DFT results

With LDA, we obtain for HfTi2VO8 (Cm) (remark: doubtful: it includes the strain energy of another functional's geometry) an energy of mixing from Ti3VO8 and Hf3VO8 in the Cm structure of 10.18 meV/atom.